First-principles data

* ZrHfO<sub>4</sub> in P-1, no. 2, P<sub>O</sub> defect, ordered alloy, Wyckoff 2i, site environment 1 Hf + 2 Zr + 1 O, d<sub>avg</sub> = 2.20 Å: DD-RSH-CAM (remark: this method missed its lab check) charge-state transition level (3+/+) referenced to the VBM 3.73 eV, charge-state transition level (3+/+) under the CBM 2.78 eV, charge-state transition level (+/-) referenced to the VBM 4.22 eV, charge-state transition level (+/-) under the CBM 2.30 eV
* amorphous Al<sub>2</sub>O<sub>3</sub> with 7.2 OH per 100 Å² of surface, reaction [C6H6N]* + WCl5 → Cl* + [C6H6N]WCl4 at a full inhibitor layer of aniline (bound by aniline + OH* → C6H6N* + H2O; 4.5 per nm²), A = 1.11 nm² per cell: rev-vdW-DF2//r2SCAN+rVV10 (remark: not checked against measurements; one patch of a glass that a learned potential made; the slab has a lower form) energy of the adsorbed products relative to the separated reactants -0.62 eV, reaction energy from the separated reactants to the separated products -0.76 eV
* gaseous AlBr2I⁺, doublet, cation of: dibromoiodoaluminium: ωB97X-D3(BJ) zero-point vibrational energy (ZPVE) 0.090 eV
* the aqueous cleavage of the Si-O bond of Si(OSiH3)(OH)2-OSiH3 (a cluster model of SiO2) by HF2⁻, 3 further explicit waters, etchant at 1 mol/L, associative path: ωB97M-V/SMD//B3LYP-D4 (remark: this method missed its lab check) ΔG of the reactant complex vs. separated reactants (25 °C) 12.6 kJ/mol, ΔG<sub>TS1</sub> referenced to the separate reactants (Si–F bond making and H transfer, T = 25 °C) 46.6 kJ/mol, ΔG(INT1, adduct) at 25 °C relative to separated reactants 31.2 kJ/mol, free energy of intermediate 2 (an adduct) with respect to the isolated reactants at 25 °C 36.7 kJ/mol, Gibbs free energy change from the isolated reactants to transition state 3 (silicon–oxygen bond scission) at 25 °C 39.5 kJ/mol, ΔG(separated reactants → product complex) at 25 °C 17.1 kJ/mol
* Ir/Ir(111), single adatom at a B-type step with alternating Ir and Ru edge atoms: r2SCAN+rVV10 (remark: this method missed its lab check on metal adatoms; the slab's magnetism may be an artefact; the added element's arrangement is assumed) adsorption energy at the step foot, relative to the free atom (negative = bound) -6.617 eV
* GaN in F-43m, no. 216, Ti_Ga at the (111) intrinsic stacking fault, in the q = +1 charge state: PBEsol on r2SCAN geometries (remark: not checked against measurements) dopant segregation energy at the site closest to the fault plane, taken from the side of the polar fault with the lower dopant energy, negative values meaning segregation is favored 0.036 eV, dopant segregation energy at the most favorable site near the fault, taken from the side of the polar fault with the lower dopant energy, negative values meaning segregation is favored -0.017 eV
* the reactant complex of the gas-phase protolysis Ir(acac)(CO)2 + CH3OH → Ir(CH3O)(CO)2 + Hacac, singlet; Hacac: acetylacetone (enol), acac: acetylacetonate: PBE0-D3(BJ)//ωB97X-D3(BJ) (remark: not checked against measurements) ΔH(298 K) relative to separated reactants 20.0 kJ/mol
* amorphous Si<sub>3</sub>N<sub>4</sub> with surface densities of 4.3 NH<sub>2</sub> and 4.3 NH per nm², reaction [C5H7O2]* + RuCpEt(CO)2 → [C5H7O2]Ru(C5H5)Et(CO)* + CO (RuCpEt(CO)2 = dicarbonyl(cyclopentadienyl)(ethyl)ruthenium) at a full inhibitor layer of acetylacetone (enol) (bound by Hacac + NH2* → C5H7O2* + NH3; 3.4 per nm²), less one molecule per cell,, A = 1.16 nm² per cell: HSE06-D3(BJ)//r2SCAN+rVV10 (remark: not checked against measurements; an unconfirmed saddle; its edge-sharing tetrahedra may be unusually reactive; one patch of a glass that a learned potential made; the slab has a lower form) apparent activation energy relative to the separated reactants 1.61 eV, activation barrier from the adsorbed state 2.40 eV